DFT results

[PBEsol] Fe3Co2Al3 in R3m, P = 6 GPa: volume change = -2.758 %
[PBEsol] HfFe4Al8 in I4/mmm, P = 10 GPa: volume change = -5.840 %